{"formula": "Mg3Zr4", "sg": "I4/mmm", "case": "(101) surface, 9.1 Å film", "xc": "HSEsol", "workfunction [eV]": 3.4}
{"formula": "2H-TaSe2", "case": "Ta-site Au (Au_Ta), 1 in every 8 substituted", "xc": "rMS-RPBEl", "remark": "doubtful: the cells may differ in a second way, such as a distortion that only some of them made, so their differences needn't come from the stated change", "DOS within ~0.4 eV of E_F [states/eV per atom]": 0.428}
{"formula": "hexagonal BaFeO3", "xc": "PBEsol+SOC", "DOS within ~0.4 eV of E_F [states/eV per atom]": 0.267, "largest local spin magnetic moment μ_spin [μ_B]": 3.455, "largest orbital moment magnitude on any atom [μ_B]": 0.032}
{"formula": "Al1 Se4 Ta1", "sg": "P2/m", "xc": "r2SCAN+D3(BJ)", "length of lattice vector a [angstrom]": 6.322, "length of lattice vector b [angstrom]": 3.555, "cell length c [angstrom]": 6.581, "crystal density [g/cm^3]": 6.238, "average nearest-neighbour interatomic distance [angstrom]": 2.539, "average distance from Se to its 3 nearest neighbors [angstrom]": 2.567}
{"formula": "Pt5 Ta4", "sg": "I4/mmm", "xc": "r2SCAN", "atomic volume [Å³ per atom]": 16}
{"formula": "Fe1 Mn1 S2", "sg": "P-4m2", "xc": "HSE06+D3(BJ)", "magnetization M [Bohr magnetons per atom]": 1.8}
{"formula": "C1 N5 Nb1 Zr5", "sg": "P4/mmm", "case": "neutral vacant N site (Va_N) (next to 1 Nb and 5 Zr), 48-atom simulation cell", "xc": "r2SCAN", "avg. 1NN radial relaxation around the defect (+ outward, − inward) [angstrom]": 0.030, "largest displacement magnitude among host-lattice atoms [angstrom]": 0.041}
{"formula": "Li1 Os1 Sn1 V1", "sg": "F-43m", "xc": "M08-SO", "calculated band gap [eV]": 3.3}